| compound | symmetry | method | result |
|---|---|---|---|
| LaCoAl | P4/nmm | r²SCAN | density 6.01 g/cm³; energy above competing phases 136 meV/atom; cohesive energy 4.32 eV/atom |
| CaRe2O8 | #82 | r²SCAN | magnetic moment 0.0 μB/atom |